Calculated properties

When a Cl atom (in Cl4Si2; bonded to Si, and to Si of the surface; Cl-Si 2.22 Å, Cl-surface Si 2.33 Å) of reacted Si2Cl6 (split into Cl4Si2 (on N and Si) and 2 × Cl (on Si)) on bare β-Si3N4(0001) (coverage 0.67 per nm²) is calculated with HSE06 ΔSCF on r2SCAN+rVV10 geometries (remark: its lab check passed, but had no case like this; the surface is metastable, as it has a lower form; other products may be lower), the E<sub>B</sub>(Cl 2p3/2) (adsorbate-free surface E<sub>vac</sub> = 0, calibrated to one experimental line) is 206.04 eV.

We ran ωB97X-D3(BJ) on the product complex of the gas-phase silylation Co(acac)2 + SiH2Cl2 → Co(SiHCl2)(acac) + Hacac (quartet; Hacac: acetylacetone (enol), acac: acetylacetonate) and found that its r(H–O) for the bond made in the reaction is 1.00 Å and its Mayer bond order of the H–O bond formed in the reaction is 0.90.